Calculated properties

| Formula | Space group | Case | Functional | Remark | Result |
|---|---|---|---|---|---|
| [Ru(C3H4N2)(H2O)5]³⁺ complex in water | - | octahedral, doublet, ligand bound by 1 ring N, protonated at ring N; ligand, in any protonation state: pyrazole | ωB97M-V/SMD//B3LYP-D4 with no outer waters | - | IAO charge on Ru 1.39 e; intrinsic atomic orbital charge on the pyrazole ligand 0.40 e; mean IAO charge of the aqua ligands 0.24 e; most positive IAO partial charge among the hydrogen atoms 0.458 e; electron spin population at the ruthenium centre 0.89 |
| NiAl | Pm-3m | in biaxial tension in (110), equal strains in the plane, free along its normal | DFT (r2SCAN) | - | shortest interatomic distance d(Ni–Al) at the highest stress for pairs that were neighbours before straining 2.44 Å; length of the longest original Ni–Al bond at the stress maximum 2.77 Å |
| a-In-Zn-O (cation ratio In:Zn = 1:2) | - | O atom (bonded to 3 In and 1 Zn; 2.97 Å from the defect) at an O vacancy (charge +2; the missing O was bonded to 3 In and 2 Zn; nearest metals Zn at 2.2 Å, In at 2.4 Å, In at 2.4 Å, Zn at 2.4 Å and In at 2.6 Å) | LAK on r2SCAN geometries | such values missed their lab check; a learned potential made the glass | oxygen-17 quadrupolar coupling C_Q 1.49 MHz |
| gas-phase dissociative ionization e⁻ + GaH3(NCMe) → GaH2(NCMe)⁺ + H + 2 e⁻ | - | NCMe: acetonitrile | PBE0-D3(BJ)//ωB97X-D3(BJ) | not checked against measurements | thermodynamic threshold (T = 0 K) 8.69 eV |
| slab model of the monoclinic Hf0.5Zr0.5O2 (110) surface (P21/c, free-standing, 8 cation layers) | - | hafnium and zirconium occupying alternate planes, 3 H2O added to each face of the 38 Å² cell | r2SCAN+rVV10 | not checked against measurements; sensitive to the arrangement of H; the k-mesh can miss a band edge | bulk-referenced EA on the higher-vacuum-level side of the slab 1.90 eV; E_vac − E_CBM(bulk) at the face with the lower vacuum level 1.79 eV |
| reaction Mo(N(CH3)2)(NH2)* → Mo(N(CH3)2)* + NH2* on Mo/N-terminated β-Mo2N(001) | - | - | rev-vdW-DF2 | this method missed its lab check | forward activation barrier from the adsorbed reactant 1.07 eV |
| gaseous Ru(NMe2)⁺ | - | quintet, cation of: (dimethylamido)ruthenium | ωB97X-D3(BJ) | a ground state's spin is unsure | interatomic distance d(Ru-N) 1.929 Å |
| TiZrPb2O6 | R3m, #160 | Zn(Pb) defect, at the 3a Wyckoff position, CN = 9 (O), d_avg = 2.77 Å, Δμ_i = 0 for all exchanged species, referenced to the pure elements | r2SCAN with HSE06 band edges | not checked against measurements | formation energy with the Fermi level at midgap 0.70 eV; preferred defect charge q with the electron chemical potential at mid-gap 0.00 e |
| a-Ta2O5 (4.7 OH/nm²) | - | reaction C3H9Si* + H2 → C3H10Si + H* at a full inhibitor layer of (dimethylamino)trimethylsilane (bound by SiMe3(NMe2) + H* → SiC3H9* + C2H7N; 3.9 per nm²), supercell area of 1.27 nm² | ωB97M-V//r2SCAN+rVV10 | r2SCAN+rVV10 missed its lab check on layers' densities and losses; one patch of a glass that a learned potential made; the slab has a lower form | activation barrier from the adsorbed state 2.48 eV; E_TS relative to the separated reactants 2.39 eV; reaction energy to the adsorbed products, relative to the separated reactants 0.88 eV; reaction energy including product desorption, relative to the separated reactants 1.59 eV; ΔE, separated reactants → separated products, annealed surface 1.45 eV; energy cost of desorbing the volatile by-product 0.71 eV |
| SiH2I adspecies on the Si termination of tetragonal MoSi2(112) | - | - | r2SCAN+rVV10//rev-vdW-DF2 | the same calculation in rev-vdW-DF2 missed its lab check | ΔE_f (vs. SiH4(g), HI(g), H2(g)) -1.82 eV |
| rutile SnO2 | P42/mnm | Fe on Sn's site, charge +1, spin 3/2, about D2h symmetry, nucleus: Sn with 6 O at 2.06 to 2.08 Å, 5.74 Å from the atom with the most spin, mean of 8 alike | hybrid DFT (HSE06) | the ground state is unsure | integrated spin magnetization in the atom's Voronoi volume 0.000 electrons |
| alpha-quartz SiO2 | - | nearest-neighbor Ge(Si)–N(O) pair, charge 0, spin 1/2, about C1 symmetry, nucleus: Ge with 3 O at 1.73 Å and 1 N at 1.80 Å, part of the defect, 1.8 Å from the atom with the most spin | hybrid DFT (HSE06) | - | C_Q(⁷³Ge) 21.6 MHz; electric field gradient asymmetry parameter 0.50; integrated spin magnetization in the atom's Voronoi volume 0.003 electrons; PAW-sphere s spin population of the atom -0.007 electrons; p-projected spin magnetization within the atom's PAW sphere -0.010 electrons; integrated d spin density inside the atomic PAW sphere 0.009 electrons |
| SiGe | F-43m, #216 | knocked-on germanium atom, PKA coordinated by 4 Si, 144-atom supercell, 0 K, recoil direction [0.17 -1 0.01], 48° from the direction to a bonded neighbor, impact parameter 1.6 Å with the Si atom 4.3 Å ahead, single trajectory, PKA energy 18.8 eV | r2SCAN molecular dynamics | - | displacement of the primary knock-on atom from its lattice site at 6.12 fs 0.43 Å; displacement of the primary knock-on atom from its lattice site at 7.76 fs 0.54 Å; displacement of the primary knock-on atom from its lattice site at 12.87 fs 0.87 Å; displacement of the primary knock-on atom from its lattice site at 18.37 fs 1.21 Å; displacement of the primary knock-on atom from its lattice site at 26.3 fs 1.65 Å; displacement of the primary knock-on atom from its lattice site at 39.11 fs 2.32 Å |
| the transition state for diffusion of O into the Al-terminated θ-CuAl2(001) surface | - | the most weakly bound atom of an adsorbed layer of 9.6 O atoms/nm² (7 per cell), with the others left on the surface, between its most stable site on the surface and that up to 2.15 Å deep | rev-vdW-DF2 | the layer reconstructs the surface, and other reconstructions may be lower; a whole plane shifted sideways, so it may depend on the slab's size | O vib. freq. (fixed host, lower of 2 modes ⊥ to path) 361 cm⁻¹; upper transverse-mode frequency of oxygen in the rigid-lattice approximation 506 cm⁻¹ |
| product complex (PC) for the silylation Co(CH2CHCH2)(CO)3(g) + SiH2Cl2(g) → Co(SiHCl2)(CO)3(g) + CH3CHCH2(g) | - | S = 0 | ωB97M-V//ωB97X-D3(BJ) | not checked against measurements | H − H(separated reactants) at 298 K -81.5 kJ/mol |
| hydroxylated monoclinic ZrO2(-111), with 4.5 bridging OH per nm² | - | reaction O-H* + Zr(NMe2)4 → O-Zr(NMe2)3* + HNMe2 (first ligand exchange), 1.33 nm² cell | transition-state theory on rev-vdW-DF2//r2SCAN+rVV10 | r2SCAN+rVV10 missed its lab check on barriers; a higher saddle may lie on the way; a lower path may exist | log10(k/s⁻¹) from the adsorbed state at 100 °C 9.4; log10(k/s⁻¹) from the adsorbed state at 200 °C 10.2; log10(k/s⁻¹) from the adsorbed state at 300 °C 10.7; log10(k/s⁻¹) from the adsorbed state at 400 °C 11.0 |
| gas-phase reaction LaEt3 + H2O → LaEt2(OH) + C2H6 | - | - | PBE0-D3(BJ) | - | absolute wavenumber of the transition state's imaginary normal mode 246 cm⁻¹; d_TS(O-H), breaking bond 1.086 Å; d_TS(La-C), breaking bond 2.586 Å; r‡(C···H), forming 1.656 Å; r‡(La···O), forming 2.510 Å |
| ZnGaInO4 | P2/m, #10 | nearest-neighbor Sn(Ga)–V(Zn) pair, Ga and Zn ordered in rows, charge 0, spin 1/2, about C1 symmetry, nucleus: Ga with 5 O at 1.86 to 2.18 Å, 4.46 Å from the atom with the most spin | PBEsol on HSE06 geometries | this charge is never the stable one; the isotropic part lacks core polarization | A_iso(⁶⁹Ga) -7.45 MHz; dipolar hyperfine coupling T(⁶⁹Ga) (A∥ = A_iso + 2T) 0.28 MHz |
| diamond cubic Si | - | nearest-neighbor Pt(Si)–C(i) pair, charge +1, Cs symmetry, local vibrational mode: the highest of 2 | DFT (r2SCAN) | - | harmonic isotopic shift Δν relative to ¹²C on ¹³C labeling of the defect's C atom -33.2 cm⁻¹ |
| CoSi2 | Fm-3m, #225 | off-center H on the Co site | PBEsol + defect scattering theory | not checked against measurements | specific residual resistivity (dilute limit) 11.0 μΩ cm per at.% |
| the coincidence interface of RhAl(110) with O-terminated α-quartz SiO2(0001) | - | matched at 10:6 surface cells, rotated by 0°, SiO2 strained by 0.9% and -1.1% | r2SCAN+rVV10 | not checked against measurements; an idealized interface; a lower structure may exist; the partner has distorted; the bare oxygen-rich face may have a lower form | cleavage energy within the RhAl, with the interfacial RhAl layer remaining attached 4.46 J/m² |
| wurtzite Al0.83Sc0.17N with In on 2.08% of the cation sites | - | stress-free, one quasi-random Al39Sc8InN48 cell | hybrid DFT (HSE06) | - | open-circuit longitudinal sound velocity along the c axis 9.71 km/s |
| the gas-phase ligand exchange TaCl5 + AlH3 → TaHCl4 + AlH2Cl | - | - | ωB97X-D3(BJ) | - | distance between the Ta and Cl atoms of the reacting bond in the first reactant 2.27 Å; Mayer bond order of the reacting Ta-Cl bond in the first reactant 1.22; Hirshfeld atomic charge on tantalum in reactant 1 0.61 e; reacting Al-H bond distance in reactant 2 1.59 Å; Mayer bond order of the reacting Al-H bond in the second reactant 0.95; Hirshfeld partial charge on the Al atom of the second reactant 0.49 e |
| YAG (Al5Y3O12) | - | N(i) defect | hybrid DFT (HSE06) | a lower state may be missing; the host's gap may be too narrow; this method missed its lab check | triple donor level (3+/2+) above E_v 1.71 eV; triple donor level (3+/2+) below E_c 4.58 eV; acceptor level (0/−) above E_v 3.38 eV; acceptor level (0/−) below E_c 2.91 eV; transition level (−/3−) above E_v 4.69 eV; transition level (−/3−) below E_c 1.61 eV |
| initially bare RuAl(110), after adsorbing 4.0 O per nm² | - | reaction H2O(g) → O(surface) + H2(g), 1.00 nm² cell | RPBE//r2SCAN+rVV10 | r2SCAN+rVV10 missed its lab check; r2SCAN+rVV10's magnetism here may be an artefact; this coverage is unstable against its neighbours, or a lower structure was missed | mean ΔE_rxn from zero up to this coverage -0.25 eV |
| single Ca adatom on a defect-free, free-standing h-BN monolayer | - | - | rev-vdW-DF2 on r2SCAN+rVV10 geometries | not checked against measurements | penetration barrier through the sheet from the landing site 7.70 eV |
| zincblende SiC | - | B(i) defect, most stable configuration on the diffusion path | hybrid DFT (HSE06) | not checked against measurements | relaxation volume at charge +3, Fermi level at the top of the valence band 1.3 Å³; defect relaxation volume in charge state +3 at E_F = E_CBM 0.1 Å³ |
| Si-doped InAs (F-43m, 6.25% of As sites substituted, 1.1×10²¹ cm⁻³) | - | periodically repeated neutral impurity, at the pure host's r2SCAN+rVV10 lattice constants, SOC not included | HSE06 on r2SCAN geometries | not checked against measurements | impurity scattering potential for holes (rms matrix element times cell volume) at q = 0.73 Å⁻¹ and 0.26 eV from the valence band edge 100 eV Å³ |
| LaCu2 | P6/mmm | - | RPBE + Boltzmann transport | the same calculation in r2SCAN missed its lab check | a-axis phonon-limited resistivity at 673 K 38.8 μΩ-cm; phonon-limited electrical resistivity along c at 673 K 66.2 μΩ-cm; average electrical resistivity over crystal directions at 673 K, phonon scattering only 45.0 μΩ-cm |
| HfF4(100) | - | reaction Hf(CH3)* + 3 F* → Hf vacancy + HfF3(CH3)(g) at a top Hf atom (originally bonded to 6 F), cell area 1.52 nm² | RPBE//r2SCAN+rVV10 | not checked against measurements | desorption energy (E_des) of the etch product 0.62 eV |
| face-centered cubic Rh(100) coated with a thin melt-quenched Si3N4 film | - | areal atomic density of layer 48 nm⁻², 2 samples averaged, 116 Å² periodic surface cell | DFT (r2SCAN) | a learned potential made the layer | average Rh–N bond length between deposited atoms and the substrate 2.08 Å; average Rh–Si bond length between deposited atoms and the substrate 2.62 Å |
| gas-phase dissociative ionization e⁻ + RuCpMe(CO) → RuCpMe⁺ + CO + 2 e⁻ | - | - | PBE0-D3(BJ)//ωB97X-D3(BJ) | not checked against measurements | thermodynamic threshold (T = 0 K) 8.90 eV |